{"formula": "NaTlIrF₆", "sg": "P3̄1c", "xc": "r²SCAN shifted to the HSE06 gap", "refractive index at 589 nm (E ⊥ c)": 1.65, "real part of the refractive index for E ∥ c at 589 nm": 1.68}
{"formula": "Zr₆Ru₅Pd", "sg": "Immm", "xc": "r²SCAN", "L* (CIELAB colour)": 74, "a* (CIELAB colour)": 4, "b* (CIELAB color)": 0.00, "chroma C*": 4}
{"formula": "Li3Ce2ScSe6", "sg": "C2/m", "xc": "HSE", "theoretical band gap Eg [eV]": 2.43}
{"formula": "Y₁₀RhCd₃", "sg": "P6₃/mmc", "xc": "r²SCAN", "remark": "metallic, and in good metals electrons carry most of the heat", "ratio of bulk to shear moduli (K/G)": 2.10, "vl [km/s]": 3.98, "transverse acoustic velocity [km/s]": 2.15, "average sound velocity [km/s]": 2.40, "Debye temperature TD [K]": 234, "κ_min [W/(m K)]": 0.49}
{"formula": "C₁₀H₄Cl₅NO₂S", "sg": "P1̄", "xc": "r²SCAN+rVV10", "formation energy from the elements [eV per atom]": -0.03}
{"formula": "CoAs₂Te₂O₁₀", "sg": "P1̄", "xc": "r²SCAN+U", "maximum local spin magnetic moment μ_spin within a sphere [Bohr magnetons]": 2.59}
{"formula": "Ga2O3", "sg": "Cmc21", "xc": "r²SCAN", "formation energy from the elements [eV per atom]": -1.99, "measured": "Ga2O3 (C2/m): formation enthalpy -1079 kJ/mol, or -2.237 eV/atom"}
{"formula": "Ba3PtP", "sg": "P21/c", "xc": "r²SCAN+rVV10", "closest Ba–Pt contact distance [angstrom]": 3.13, "closest Ba–P contact distance [angstrom]": 3.20}
{"formula": "TiNi4Pt7", "sg": "P-1", "xc": "r²SCAN", "formation energy from the elements [eV per atom]": -0.30}
{"formula": "CeOF", "sg": "P4/nmm", "xc": "r²SCAN+U shifted to the HSE06 gap", "direct absorption onset at α = 1 μm⁻¹ [eV]": 3.91, "theoretical optical absorption onset relative to Eg [eV]": 0.03, "direct absorption onset at α = 10 μm⁻¹ [eV]": 3.98, "direct optical absorption coefficient α at λ = 589 nm [per μm]": 0.00, "limiting efficiency of a 0.5-micrometre-thick solar cell based on the direct absorption spectrum [%]": 0.1}
{"formula": "CdMnCl4", "sg": "R-3m", "xc": "r²SCAN+U+rVV10", "formation energy from the elements [eV per atom]": -1.49}
{"formula": "SrCeCuSe₄", "sg": "P2₁/m", "xc": "r²SCAN+rVV10", "Sr 4d projected DOS at the Fermi level (states/eV per Sr atom)": 0.017, "Ce 5d projected DOS at the Fermi level (states/eV per Ce atom)": 0.047, "Ce 4f projected DOS at the Fermi level (states/eV per Ce atom)": 2.85, "Cu 3d projected DOS at the Fermi level (states/eV per Cu atom)": 0.13, "Se 4p projected DOS at the Fermi level (states/eV per Se atom)": 0.13}